DFT results

1. Al$_{3}$Sc (Pm$\bar{3}$m), Br trapped at a vacancy of Sc, Br adjacent to 12 Al: r²SCAN (remark: not checked against measurements) ZPE-uncorrected E$_{bind}$(Br_i–vacancy) with attraction taken as positive 2.38 eV, vacancy trapping energy of interstitial bromine with zero-point correction (positive when trapping is favorable) 2.37 eV